DFT (r2SCAN) predicts that Sc4InC2S [P-6m2] has a CIELAB lightness L* of 69, a CIELAB red-green coordinate a* of 0.00, a CIE b* of 3 and a CIE 1976 a,b chroma of 3.
DFT (r2SCAN) gives ScRh2Ge [Cmcm] a CIELAB lightness L* of 74, a CIELAB red-green coordinate a* of 1, a CIE b* of 5 and a CIE 1976 a,b chroma of 5.
DFT (r2SCAN) gives ScRuB4 [Cmmm] a CIELAB lightness L* of 74, a CIELAB red-green coordinate a* of 1, a CIE b* of -2 and a CIE 1976 a,b chroma of 2.
DFT (r2SCAN) gives CaPdCu4 [P-6m2] a CIELAB lightness L* of 80, a CIELAB red-green coordinate a* of 3, a CIE b* of 6 and a CIE 1976 a,b chroma of 6.
DFT (r2SCAN) gives Sc5Au2Sb [I4/mcm] a CIELAB lightness L* of 73, a CIELAB red-green coordinate a* of 1, a CIE b* of 11 and a CIE 1976 a,b chroma of 11.
DFT (r2SCAN) predicts that LaRhCN [P4/nmm] has a CIELAB lightness L* of 65, a CIELAB red-green coordinate a* of 2, a CIE b* of -8 and a CIE 1976 a,b chroma of 9.
DFT (r2SCAN) gives V4Re [R-3m] a CIELAB lightness L* of 79, a CIELAB red-green coordinate a* of 0.00, a CIE b* of 1 and a CIE 1976 a,b chroma of 1.
DFT (r2SCAN) gives VCu2 [I4/mmm] a CIELAB lightness L* of 77, a CIELAB red-green coordinate a* of 2, a CIE b* of -1 and a CIE 1976 a,b chroma of 3.